First-principles data

- NaSmP2S6 in P21/c: MS2 (remark: 4f levels left out) calculated electronic band gap 3.26 eV
- Tl4Nb2S11 in P-1, on the r2SCAN+rVV10 structure: G₀W₀@PBE calculated Eg^dir 2.04 eV